According to LAK, W replacing Ag in Ag<sub>2</sub>O<sub>3</sub> (Fdd2) (1 of 12 replaced) has a computed widest gap near the Fermi level of 0.453 eV and a computed gap between filled and empty levels of 0.000 eV.